HSE predicts that ThO2 [P-3m1] has an E_form of -3.62 eV/atom. As measured, ThO2 (Fm-3m) has a formation enthalpy of -1230.5 kJ/mol, or -4.2511 eV/atom (single crystal, 298 K).

HSE gives PtO2 [P-3m1] an E_form of -0.45 eV/atom. As measured, PtO2 (phase not stated) has a formation enthalpy of -134 kJ/mol (298 K).

GGA-PBEsol predicts that PdCuH [P4/mmm] has an E_form of -0.08 eV/atom.

HSE gives Ba2LaSbO6 [R-3] an E_form of -2.67 eV/atom.

r²SCAN predicts that Ba2RhPaO6 [Fm-3m] has an E_form of -2.94 eV/atom.

r²SCAN predicts that Sr6Si2NH [I4/m] has an E_form of -0.59 eV/atom.

GGA-PBEsol predicts that Ti2CP [P63/mmc] has an E_form of -1.10 eV/atom.

r²SCAN predicts that Sb2O3 [R32] has an E_form of -1.31 eV/atom. As measured, Sb4O6 (solid II) has a formation enthalpy of -1440.6 kJ/mol (298 K).

r²SCAN+rVV10 predicts that NbS2ICl [C2/m] has an E_form of -0.92 eV/atom.

r²SCAN predicts that Fe2CuGe [P4/mmm] has an E_form of 0.01 eV/atom.

r²SCAN gives RaSi [Cmcm] an E_form of -0.35 eV/atom.

r²SCAN predicts that ScP3O8F2 [P1] has an E_form of -2.77 eV/atom.

r²SCAN predicts that CaHgOBr2 [P21/m] has an E_form of -1.66 eV/atom.

GGA-PBEsol predicts that CaSiN2 [I-42d] has an E_form of -1.35 eV/atom.

r²SCAN predicts that BaCdBiF [P4/nmm] has an E_form of -1.94 eV/atom.

r²SCAN gives Pd3TlInS2 [R-3m] an E_form of -0.48 eV/atom.

r²SCAN gives ZrBeB [I41md] an E_form of -0.62 eV/atom.

r²SCAN predicts that NaLi3B4O8 [P1] has an E_form of -2.49 eV/atom.

r²SCAN gives Rh2IrH [P-3m1] an E_form of 0.04 eV/atom.

r²SCAN+rVV10 gives BSCl [P21/c] an E_form of -0.75 eV/atom.

HSE predicts that ZnTeO4 [P2/c] has an E_form of -1.12 eV/atom.

r²SCAN predicts that Na3HO [Pm-3m] has an E_form of -0.82 eV/atom.

r²SCAN+rVV10 gives MgInBr3 [Cmcm] an E_form of -1.31 eV/atom.

r²SCAN+rVV10 predicts that Ba2NiIrI [P-6m2] has an E_form of -0.80 eV/atom.